Calculated properties

hybrid DFT (HSE06) predicts that W6AlGe (Pm-3) has an incompressibility of 285 GPa.

hybrid DFT (HSE06) gives Ti2Ru3Ga (P4/mmm, #123) an incompressibility of 240 GPa.

PET-MAD-S 1.6 (machine-learned potential) predicts that ordered Ba0.5Sr0.5Zn (P4/mmm, #123) has an incompressibility of 26 GPa.

DFT (PBEsol) gives lithium tetraiodoaluminate (I-4, #82) an incompressibility of 6 GPa.

PET-OMat-S (machine-learned potential) predicts that ordered Sr0.5Ca0.5PbTe0.5SeS0.5 (Pm, #6) has an incompressibility of 42 GPa.

hybrid DFT (HSE06) gives BaLa2Zn2 (Cmmm, #65) an incompressibility of 18 GPa.

DFT (PBEsol) gives Sr4SnS5 (I4/mmm, #139) an incompressibility of 55 GPa.

PET-OMat-S (machine-learned potential) predicts that VRu3O8 (Immm, #71) has an incompressibility of 232 GPa.